[PBEsol+DMFT] (110) tetragonal FeZn surface [P4/mmm], slab thickness = 5.4 Å: max. long-lived d moment (PM state) = 2.303 Bohr magnetons, maximum instantaneous local moment of a d shell = 2.541 Bohr magnetons
[r2SCAN] (10-10) hexagonal Pd6Ge2As surface [P-62m], slab thickness = 17.8 Å: specific surface energy = 1.4 J m-2